Within r2SCAN+D3(BJ), MoTaSSe3 (P-3m1) (at 8 GPa) is found to have a length of lattice vector a of 3.264 Å, a unit-cell edge length c of 23.94 Å, a crystal density of 8.207 g/cm³, a mean nearest-neighbour (NN) spacing of 2.488 Å and an avg. NN distance at the Mo site (6 neighbors) of 2.457 Å.